DFT results

An O atom (bonded to 2 Si at 1.67 to 1.71 Å and 2 Hf at 2.47 to 2.52 Å; 0.3 Å into the amorphous SiO2 from the interface) in a stack of orthorhombic HfO2(100) film on an amorphous SiO2 substrate was studied in r²SCAN ΔSCF on HSE06 geometries (remark: atoms' shifts narrowly missed their lab check; one small model of the interface; includes this model's interface dipole), where its O 1s core-electron binding-energy shift ΔEb against the site-averaged value inside orthorhombic HfO2 equals 2.51 eV.
Within PBEsol ΔSCF on r²SCAN geometries, gold on the gallium site in indium gallium zinc oxide [P2/m, monoclinic] (Ga and Zn ordered in rows, charge 0, atom: O with 1 Ga at 2.03 Å, 2 Zn at 2.03 to 2.04 Å and 1 Au at 2.04 Å, 2.0 Å from the defect) (remark: such values missed their lab check; less sure, as charge may have moved towards the hole) is found to have an O 1s BE shift referenced to the same crystallographic site in the pristine host of 0.54 eV and an O 1s core-level shift with respect to the site-averaged pristine bulk value of 0.64 eV.
Within LAK ΔSCF on r²SCAN geometries, an O atom (neighbours Ga at 1.89 Å (which has 5 O), Ga at 2.05 Å (5 O), Ga at 2.07 Å (4 O), Ga at 2.16 Å (5 O); 3.45 Å from the defect) at an O vacancy (charge +2; the missing O was bonded to 3 Ga; nearest metals Ga at 2.4 Å, Ga at 2.5 Å, Ga at 2.6 Å, Ga at 3.5 Å and Ga at 3.5 Å) in amorphous Ga2O3 (a-Ga2O3) (remark: not checked against measurements; a learned potential made the glass; includes a lasting rearrangement of the glass; without the cell's charged background, about 0.2 eV higher per unit of positive charge) is found to have a ΔEB(O 1s) with respect to the pristine-film O average of -0.02 eV.
Within r²SCAN ΔSCF, an O atom (bonded to 3 Ti at 2.21 to 2.28 Å and 2 Zr at 2.23 to 2.24 Å; 2.5 Å from the defect's centre; 1.4 Å outside the electrode's outer plane that the polarization points away from) at an O vacancy (3.8 Å into the orthorhombic Hf0.5Zr0.5O2 from the electrode's outer plane that the polarization points away from) in a stack of orthorhombic-phase Hf0.5Zr0.5O2 with TiN(111) top and bottom electrodes and 5.6 O atoms added per nm² (remark: atoms' shifts narrowly missed their lab check; one small model of the interface; the oxide has a head-to-head domain wall) is found to have an O 1s BE shift vs. the same atom without the defect of 0.30 eV.
Within HSE06 ΔSCF, an O atom (bonded to 2 Hf at 2.05 Å and 1 Zr at 2.15 Å; 1.4 Å into the amorphous Hf0.5Zr0.5O2 from the interface) in a stack of amorphous Hf0.5Zr0.5O2 on amorphous SiO2 (remark: atoms' shifts narrowly missed their lab check; one small model of the interface) is found to have an O 1s BE shift (reference: mean peak position inside the amorphous Hf0.5Zr0.5O2 film) of 0.32 eV.
An O atom (neighbours Ga at 1.86 Å (which has 4 O), Zn at 1.96 Å (4 O), In at 2.15 Å (6 O); 2.49 Å from the defect) at an O vacancy (charge +2; the missing O was bonded to 1 Ga and 3 Zn; nearest metals Zn at 2.1 Å, Ga at 2.3 Å, Zn at 2.5 Å, Zn at 2.6 Å and Zn at 3.1 Å) in a-In–Ga–Zn–O with cation ratio In:Ga:Zn = 1:3:6 was studied in HSE06 ΔSCF on r²SCAN geometries (remark: not checked against measurements; a learned potential made the glass; includes a lasting rearrangement of the glass; without the cell's charged background, about 0.2 eV higher per unit of positive charge), where its ΔEB(O 1s) with respect to the pristine-film O average equals -0.48 eV.
Within PBEsol ΔSCF on HSE06 geometries, an O atom (bonded to 2 Si at 1.63 Å with an angle of 130°; 5.0 Å from the defect's centre; 4.4 Å into the amorphous SiO2 from the interface at the Ga face (0001) of GaN) at an O vacancy (charge 0; 3.6 Å into the amorphous SiO2 from the interface at the Ga face (0001) of GaN) in a stack of SiO2 on the polar planes of GaN (remark: atoms' shifts narrowly missed their lab check; one small model of the interface) is found to have an O 1s core-level shift with respect to the mean binding energy in the interior of a-SiO2 without the defect of -0.23 eV, an O 1s initial-state shift with respect to the average binding energy in the interior of the amorphous SiO2 without the defect of -0.10 eV and a total minus initial-state O 1s BE shift, both measured from the mean line inside the amorphous SiO2 with the defect absent of -0.13 eV.
An O atom (bonded to 2 H, and to Al of the surface) of intact adsorbed H2O on bare NiAl(110) (coverage 1.08 per nm²) was studied in r²SCAN ΔSCF on r²SCAN+rVV10 geometries (remark: not checked against measurements), where its EB(O 1s) + Φ(adsorbate-free surface) − EB(O 1s of O bonded to 2 H in gas-phase H2O) equals -0.85 eV, its initial-state O 1s CLS vs O bonded to 2 H in H2O(g), after adding Φ of the adsorbate-free surface equals 2.90 eV and its screening contribution to the O 1s binding energy shift with respect to O bound to 2 H in gaseous H2O, with the work function of the adsorbate-free surface added equals -3.75 eV.
Within LAK ΔSCF on r²SCAN geometries, an O atom (neighbours Zn at 1.96 Å (which has 5 O), In at 2.11 Å (6 O), In at 2.13 Å (3 O); 3.06 Å from the defect) at an O vacancy holding one H (charge -1; as H on metal; the missing O was bonded to 3 In and 1 Zn; nearest metals In at 1.7 Å, In at 2.0 Å, In at 2.3 Å, In at 3.5 Å and In at 3.9 Å) in a-In–Ga–Zn–O with cation ratio In:Ga:Zn = 10:1:1 (remark: not checked against measurements; a learned potential made the glass; it may ionize in a larger cell; metals trap two of the electrons, and in HSE06 such forms are almost never as stable as charge +1; without the cell's charged background, about 0.2 eV higher per unit of positive charge) is found to have a ΔEB(O 1s) with respect to the pristine-film O average of -0.36 eV.
Within r²SCAN ΔSCF, an O atom (neighbours Ga at 1.83 Å (which has 4 O), Ga at 1.87 Å (4 O), In at 2.27 Å (6 O); 2.13 Å from the defect) at an O vacancy (charge +2; the missing O was bonded to 1 In and 2 Ga; nearest metals Ga at 2.0 Å, Ga at 2.1 Å, In at 2.2 Å, Ga at 3.2 Å and In at 3.2 Å) in a-InGaO (In:Ga = 3:1) (remark: not checked against measurements; a learned potential made the glass; without the cell's charged background, about 0.2 eV higher per unit of positive charge) is found to have a ΔEB(O 1s) with respect to the pristine-film O average of 0.93 eV.
An O atom (in C12H27HfO3; bonded to C and Hf; accepting an H bond from N; one of 3 alike) of the adsorbed product of the step N-H* + Hf(OtBu)4 → N-Hf(OtBu)3* + tBuOH on (0001) surface of β-Si3N4 with NH2 and NH coverages of 6.0 and 6.0 nm⁻² (0.67 nm⁻² coverage) was studied in PBEsol ΔSCF on r²SCAN+rVV10 geometries (remark: not checked against measurements; the product may have lower forms), where its core-level O 1s binding-energy shift (relative to O bonded to C and Hf in gaseous Hf(OtBu)4) equals -1.32 eV.
An O atom (in C2H6AlO3; bonded to C and O; accepting an H bond from O) of the adsorbed product of the step O-AlMe2* + O3 → O-AlMe(OOOMe)* (earlier: AlMe3 monomer binds at O-H and loses Me as CH4) on hydroxyl-terminated α-Al2O3(0001) at a bridging OH coverage of 15.3 nm⁻² (0.73 nm⁻² coverage) was studied in r²SCAN ΔSCF on r²SCAN+rVV10 geometries (remark: not checked against measurements; the product may have lower forms; less sure, as electrons probably drifted into a level that the hole pulls down), where its chemical shift ΔEb of the oxygen 1s binding energy relative to oxygen bonded to oxygen in O3 vapour equals -4.19 eV and its core-hole screening component of the O 1s XPS shift relative to O-bonded O in gaseous O3 equals -1.92 eV.
An O atom (neighbours Zn at 2.18 Å (which has 5 O), In at 2.18 Å (5 O), In at 2.19 Å (6 O), In at 2.41 Å (5 O); 3.36 Å from the defect) at an O vacancy holding one H (charge -1; as H on metal; the missing O was bonded to 3 In and 1 Ga; nearest metals Ga at 1.4 Å, In at 2.0 Å, In at 2.5 Å, In at 3.6 Å and Ga at 3.9 Å) in amorphous In-Ga-Zn oxide (In:Ga:Zn = 3:1:1) was studied in r²SCAN ΔSCF (remark: not checked against measurements; a learned potential made the glass; metals trap two of the electrons, and in HSE06 such forms are almost never as stable as charge +1; without the cell's charged background, about 0.2 eV higher per unit of positive charge), where its ΔEB(O 1s) with respect to the pristine-film O average equals -0.34 eV.
An O atom (neighbours Zn at 1.97 Å (which has 5 O), Zn at 1.98 Å (3 O), In at 2.06 Å (5 O), Zn at 2.43 Å (4 O); 2.81 Å from the defect) at interstitial H (charge -1; as H on metal; nearest metals Zn at 1.6 Å, Zn at 1.7 Å, In at 2.7 Å, In at 3.4 Å and Ga at 3.6 Å) in a-In–Ga–Zn–O with cation ratio In:Ga:Zn = 5:1:6 was studied in r²SCAN ΔSCF (remark: not checked against measurements; a learned potential made the glass; usually not the lowest form at this charge; includes a lasting rearrangement of the glass; without the cell's charged background, about 0.2 eV higher per unit of positive charge), where its ΔEB(O 1s) with respect to the pristine-film O average equals -0.51 eV.
Within r²SCAN ΔSCF on HSE06 geometries, an O atom (bonded to 3 Hf at 2.02 to 2.14 Å; 4.0 Å into the amorphous HfO2 from the interface at the Ga face (0001) of GaN) in a stack of HfO2 on GaN(0001) (remark: atoms' shifts narrowly missed their lab check; one small model of the interface) is found to have an O 1s BE shift (reference: mean peak position inside the amorphous HfO2 film) of 0.04 eV.
Within HSE06 ΔSCF on r²SCAN geometries, an O atom (neighbours Ga at 1.85 Å (which has 4 O), Ga at 1.94 Å (4 O), Ga at 1.98 Å (4 O); 2.43 Å from the defect) at an O vacancy (charge +2; the missing O was bonded to 2 In and 1 Ga; nearest metals Ga at 2.0 Å, Ga at 2.4 Å, In at 2.4 Å, In at 3.0 Å and Ga at 3.0 Å) in amorphous In-Ga-Zn oxide (In:Ga:Zn = 1:3:2) (remark: not checked against measurements; a learned potential made the glass; includes a lasting rearrangement of the glass; without the cell's charged background, about 0.2 eV higher per unit of positive charge) is found to have a ΔEB(O 1s) with respect to the pristine-film O average of 0.92 eV.
An O atom (in a molecule with no bond to the surface; bonded to 2 H; accepting 2 H bonds from O, donating an H bond to O) of intact adsorbed H2O on (101) face of alpha-cristobalite SiO2 carrying 4.9 hydroxyls per square nanometre as single silanols (0.61 nm⁻² coverage) was studied in r²SCAN ΔSCF on r²SCAN+rVV10 geometries (remark: not checked against measurements), where its O 1s CLS relative to O coordinated to 2 H in an isolated H2O molecule equals -0.10 eV, its O 1s initial-state shift vs. O bound to 2 H in H2O(g) equals 1.35 eV and its final-state relaxation contribution to the O 1s chemical shift from oxygen bonded to 2 hydrogen atoms in the free H2O molecule equals -1.45 eV.
Within r²SCAN ΔSCF on r²SCAN+rVV10 geometries, an O atom (bonded to C) of intact adsorbed CO on hydroxylated monoclinic HfO2(-111), with 2.3 terminal OH and 2.3 bridging OH per nm² (coverage 0.76 per nm²) (remark: not checked against measurements; less sure, as electrons probably drifted into a level that the hole pulls down) is found to have an O 1s binding energy shift relative to O bonded to C in gas-phase CO of -2.19 eV and a final-state contribution to the O 1s core-level shift relative to O bonded to C in gas-phase CO of -2.73 eV.
Within HSE06 ΔSCF on r²SCAN geometries, an oxygen vacancy in anatase titanium(IV) oxide [I41/amd, tetragonal] (charge +2, atom: O with 2 Ti at 1.80 Å, part of the defect) (remark: such values missed their lab check) is found to have an O 1s core-level shift relative to the perfect crystal of 0.31 eV.
Within r²SCAN ΔSCF on r²SCAN+rVV10 geometries, an O atom (in CO; bonded to C) of reacted Mo(CO)6 (split into C5MoO5 (on Al and Ru) and CO (on Al and Ru)) on bare RuAl(110) (coverage 1.00 per nm²) (remark: not checked against measurements; other products may be lower) is found to have an O 1s binding energy plus the adsorbate-free surface's work function, minus the 1s binding energy of O bonded to C in gaseous hexacarbonylmolybdenum of -4.30 eV, an initial-state part of the O 1s shift (relative to O bonded to C in gaseous hexacarbonylmolybdenum, after adding the adsorbate-free surface's work function) of -1.33 eV and a final-state (screening) part of the O 1s shift (relative to O bonded to C in gaseous hexacarbonylmolybdenum, after adding the adsorbate-free surface's work function) of -2.97 eV.
An O atom (of a hydroxyl; neighbours Zn at 2.08 Å (which has 4 O), Zn at 2.08 Å (4 O), Zn at 2.23 Å (4 O); H at 0.971 Å; 0.97 Å from the defect) at interstitial H (charge +1; as a hydroxyl; nearest metals Zn at 2.5 Å, Zn at 2.6 Å, Zn at 2.6 Å, Zn at 2.7 Å and Zn at 2.7 Å) in a-InZnO (In:Zn = 1:1) was studied in r²SCAN ΔSCF (remark: a learned potential made the glass; the structure isn't a minimum in HSE06; includes a lasting rearrangement of the glass; without the cell's charged background, about 0.2 eV higher per unit of positive charge), where its ΔEB(O 1s) with respect to the pristine-film O average equals 2.00 eV.
An O atom (in OH; bonded to H, and to 3 Ru of the surface) of the adsorbed product of the step H2O → OH* + H* (H2O dissociates at a bond to H) on clean Ru(0001) surface (0.99 nm⁻² coverage) was studied in PBEsol ΔSCF on r²SCAN+rVV10 geometries (remark: not checked against measurements; the product may have lower forms), where its EB(O 1s) + Φ(adsorbate-free surface) − EB(O 1s of O bonded to 2 H in gas-phase H2O) equals -3.11 eV.
Within HSE06 ΔSCF, an O atom (bonded to 2 Si at 1.61 to 1.64 Å with an angle of 140°; 1.9 Å into the amorphous SiO2 from the interface) in a stack of bilayer of a-SiO2 on top of a-InGaZnO4 (remark: atoms' shifts narrowly missed their lab check; one small model of the interface; includes this model's interface dipole) is found to have an O 1s BE shift (reference: mean peak position inside the amorphous InGaZnO4 film) of 1.41 eV.
An O atom (neighbours Ga at 1.80 Å (which has 4 O), Ga at 1.89 Å (3 O), Zn at 1.95 Å (5 O); 3.0 Å from the defect) at an O vacancy holding one H (charge -1; as H on metal; the missing O was bonded to 1 In, 1 Ga and 2 Zn; nearest metals Ga at 1.5 Å, In at 1.9 Å, Zn at 2.2 Å, In at 3.0 Å and In at 3.6 Å) in amorphous In-Ga-Zn oxide (In:Ga:Zn = 2:1:2) was studied in r²SCAN ΔSCF (remark: not checked against measurements; a learned potential made the glass; metals trap two of the electrons, and in HSE06 such forms are almost never as stable as charge +1; without the cell's charged background, about 0.2 eV higher per unit of positive charge), where its ΔEB(O 1s) with respect to the pristine-film O average equals -0.10 eV.
Within LAK ΔSCF on r²SCAN geometries, an O atom (neighbours Ga at 1.91 Å (which has 4 O), Zn at 1.97 Å (5 O), Zn at 2.05 Å (4 O), Zn at 2.10 Å (4 O)) in a-In–Ga–Zn–O with cation ratio In:Ga:Zn = 1:2:1 (defect-free quenched configuration #2) (remark: not checked against measurements; a learned potential made the glass) is found to have a ΔEB(O 1s) with respect to the pristine-film O average of 0.29 eV.
Within r²SCAN ΔSCF, molybdenum on the indium site in bixbyite diindium trioxide [Ia-3, cubic] (charge +3, on the In site with 6 O at 2.13 to 2.23 Å, atom: O with 1 Mo at 1.86 Å and 3 In at 2.36 to 2.44 Å, 1.9 Å from the defect) (remark: such values missed their lab check) is found to have an O 1s core-level shift relative to the perfect crystal of 1.93 eV, an initial-state term of ΔEB(O 1s) (defective minus perfect crystal) of 2.27 eV and a core-hole screening component of the oxygen 1s XPS chemical shift vs. the defect-free crystal of -0.34 eV.
An O atom (bonded to 2 Si at 1.62 to 1.63 Å with an angle of 125°; 2.5 Å into the amorphous SiO2 from the SiO2/HfO2 interface nearest the channel's upper face) in a stack of Al-doped HfO2/SiO2 dielectric stack on the (001) surface of silicon was studied in HSE06 ΔSCF (remark: atoms' shifts narrowly missed their lab check; one small model of the interface), where its O 1s XPS chemical shift referenced to the mean line in the interior of the amorphous SiO2 above the channel equals 0.30 eV.
N on O's site in Si2N2O [Cmc21] (charge -1, atom: O with 2 Si at 1.63 Å, 3.4 Å from the defect) was studied in r²SCAN ΔSCF (remark: such values missed their lab check), where its O 1s core-level shift relative to the perfect crystal equals -0.67 eV, its initial-state term of ΔEB(O 1s) (defective minus perfect crystal) equals -0.65 eV and its core-hole screening component of the oxygen 1s XPS chemical shift vs. the defect-free crystal equals -0.02 eV.
Within RPBE ΔSCF on r²SCAN+rVV10 geometries, an O atom (in HO2; bonded to O, and to Ti of the surface) of reacted O2 (turned into HO2 (with H from the slab, on Ti)) on TiN(111), with a full layer of O in the places of the next N, and H on one O in three (coverage 1.08 per nm²) (remark: not checked against measurements; an idealized termination; other products may be lower) is found to have an EB(O 1s) + Φ(adsorbate-free surface) − EB(O 1s of O bonded to 2 H in gas-phase H2O) of -4.93 eV.
An O atom (bonded to 1 Si at 1.59 Å and 1 Al at 1.71 Å with an angle of 119°; 2.7 Å from the defect's centre; 0.4 Å into the amorphous SiO2 from the interface) at an O vacancy (charge +2; 1.2 Å into the amorphous Al2O3 from the interface) in a stack of amorphous Al2O3 on amorphous SiO2 was studied in HSE06 ΔSCF (remark: atoms' shifts narrowly missed their lab check; one small model of the interface; includes a wider rearrangement of the stack), where its O 1s BE shift vs. the same atom without the defect equals 0.43 eV.
An O atom (bonded to 3 Zr at 2.08 to 2.25 Å; 5.2 Å from the defect's centre; 4.4 Å into the amorphous ZrO2 from the interface) at an O vacancy (charge +2; 1.7 Å into the amorphous ZrO2 from the interface) in a stack of bilayer of a-ZrO2 on top of a-Al2O3 was studied in HSE06 ΔSCF (remark: atoms' shifts narrowly missed their lab check; one small model of the interface; includes a wider rearrangement of the stack), where its O 1s core-level shift with respect to the mean binding energy in the interior of a-ZrO2 without the defect equals 0.52 eV.
An O atom (bonded to Mo, and to Ga of the surface; one of 2 alike) of intact adsorbed MoO2Cl2 on bare GaAs(110) surface (0.74 nm⁻² coverage) was studied in PBEsol ΔSCF on r²SCAN+rVV10 geometries (remark: not checked against measurements; less sure, as electrons probably drifted into a level that the hole pulls down), where its O 1s binding energy shift relative to O bonded to Mo in gas-phase MoO2Cl2 equals -2.39 eV.